SevenNet-0 (machine-learned potential) gives orthorhombic Zr2AlTlO6 in Amm2 a Hill-averaged shear modulus G_H of 16.02 GPa and an isotropic Young's modulus in the Voigt–Reuss–Hill (VRH) scheme of 43.02 GPa.

WC gives orthorhombic NbTa3TiC5 in Imm2 (uniaxially strained by +0.75% along [001]) a density of electronic states g(E) within roughly 0.2 eV on either side of the Fermi level of 0.313 states/eV per atom.

DFT (r2SCAN) predicts that a sheet of CoO2 (+3.2% uniaxial strain in its plane, at right angles to a shortest lattice vector) has an electron affinity χ of 7.92 eV.

PBE+D4 predicts that cubic Li2CsSb in Fm-3m has an electron effective mass of 0.38 m0.